Calculated properties

With TASK, we obtain for an O vacancy with added F near the interface of SiO2 on the polar faces of GaN (0.7 Å into the amorphous SiO2 from interface 1, the Ga face, (0001), of GaN against SiO2) (remark: one site in one model; the same calculation in HSE06 missed its lab check) a trap energy E_T − E_V for the +1/0 transition, with respect to the GaN valence band of 2.30 eV.
Calculations on an O vacancy near the interface of Al2O3 on GaN(0001) (1.1 Å into the amorphous Al2O3 from interface 2, the N face, (000-1), of GaN against Al2O3, at a site bonded to 3 Al) with DFT (r2SCAN) (remark: one site in one model; one charge is only metastable; the glass itself may hold the carrier; the defect moves or rebonds away from this site; the same calculation in HSE06 missed its lab check) yield a trap energy E_T − E_V for the 0/-1 transition, with respect to the GaN valence band of 3.08 eV.
Calculations on an N vacancy near the interface of a Si3N4 layer on the polar faces of GaN (4.0 Å deep in a-Si3N4 on N-face GaN (000-1), interface 2, 3 Si neighbours) with HISS (remark: one site in one model; a metastable level in HSE06; the defect moves or rebonds away from this site; the same calculation in HSE06 missed its lab check) yield a trap energy E_T − E_V for the 0/-1 transition, with respect to the GaN valence band of 2.91 eV.